First-principles data

At the HSE06@PBE level, GeSi₃O₈ in Immm shows a calculated widest gap near the Fermi level of 5.892 eV and a calculated gap between filled and empty levels of 5.892 eV. According to LDA, In₂Ga₅AlSe₈ in P3m1 has a calculated widest gap near the Fermi level of 0.495 eV and a calculated gap between filled and empty levels of 0.495 eV. At the HSE06@PBE level, B₄PN₃ in P-43m shows a calculated widest gap near the Fermi level of 2.860 eV and a calculated gap between filled and empty levels of 2.860 eV. At the PBEsol level, a Ba atom occupying a K lattice site (site 1 of 2) in KAuC₂N₂ in R-3 (1 out of 6) (remark: doubtful: the moment doesn't fit the electron count, so bands are partly filled on this k-mesh) shows a calculated widest gap near the Fermi level of 2.714 eV and a calculated gap between filled and empty levels of 0.000 eV. According to LAK, a Hf atom occupying a Fe lattice site in a sheet of FeCl₃ (1 out of 8) (remark: doubtful: the moment doesn't fit the electron count, so bands are partly filled on this k-mesh) has a calculated widest gap near the Fermi level of 1.661 eV and a calculated gap between filled and empty levels of 0.000 eV. At the PBE0@PBE level, Sn₃SiO₈ in C2/m shows a calculated widest gap near the Fermi level of 3.496 eV and a calculated gap between filled and empty levels of 3.496 eV. According to PBE0@PBE, NaOH in Pbcm has a calculated widest gap near the Fermi level of 6.058 eV and a calculated gap between filled and empty levels of 6.058 eV. At the LAK level, a Ga atom occupying a Si lattice site (site 1 of 2) in HfZrSi₂O₈ in I-4 (1 out of 4) shows a calculated widest gap near the Fermi level of 4.844 eV and a calculated gap between filled and empty levels of 0.000 eV. According to PBE, Ni substituting for Li (site 1 of 2) in Li2TaNbO6 in R3 (1 in 8) (remark: doubtful) has a calculated widest gap near the Fermi level of 1.204 eV. At the WC level, defect chalcopyrite ZnGa₂S₄ in I-4 shows a calculated widest gap near the Fermi level of 2.265 eV and a calculated gap between filled and empty levels of 2.265 eV. According to r2SCAN, an O atom occupying a N lattice site (site 4 of 4) in AlGa₃N₄ in P3m1 (1 out of 16) has a calculated widest gap near the Fermi level of 2.408 eV and a calculated gap between filled and empty levels of 0.000 eV. In experiments on Al0.25Ga0.75N (alloy, amorphous), the optical gap is 4.1 eV (film, from transmission cutoff near 300 nm, UV-visible transmission). At the HSE06@PBE level, the neutral O vacancy (6-fold site) in Sr₂GaTaO₆ in I4/m (simulation box of 30 atoms) shows a calculated widest gap near the Fermi level of 3.294 eV and a calculated gap between filled and empty levels of 3.294 eV.